At the DFT-r2SCAN level, Mo3InO9 (P6mm) (+2.4% uniaxial strain along [0001]) shows an electronic density of states near the Fermi level (within about 0.4 eV) of 0.200 states/eV per atom, a spin polarization P close to the Fermi level of 70.69 %, a highest spin moment of any atom of 0.324 Bohr magnetons, an energy difference ΔE with respect to the unstrained lattice of 1.365 meV atom⁻¹ and a uniaxial tensile stress (negative in compression) of 1.487 GPa.